Simulation summary

optB88-vdW//r2SCAN+rVV10 gives the reaction [C4H11N]* + MoO2Cl2 → [C4H11N]·MoO2Cl2 at a full inhibitor layer of butylamine (bound by BuNH2 → C4H11N*; 1.7 per nm²) on amorphous Si3N4 with 4.3 NH2 and 4.3 NH per nm² (1.16 nm² cell) (remark: not checked against measurements; its edge-sharing tetrahedra may be unusually reactive; one patch of a glass that a learned potential made; the slab has a lower form) a final-state energy with products adsorbed, relative to reactants at infinite separation of -1.59 eV and a reaction energy from the separated reactants to the separated products of -0.18 eV.

PBE0-D3(BJ) on r2SCAN+rVV10 geometries gives the reaction Si-O + H2O → Si-OH + H-O of one molecule with one Si-O bond in SiO2 glass of ordinary density modelled by the bond-switching method (at one 1.62 Å bond picked as typical, with the attacked Si bonded to 4 O, and the leaving O to 2 Si at an angle of 157° to the bond) (remark: the same calculation in r2SCAN+rVV10 missed its lab check on reaction energies; the glass is a bond-switching model) a reaction energy ΔE referenced to the isolated molecule and the bare glass, negative if favorable of 0.63 eV.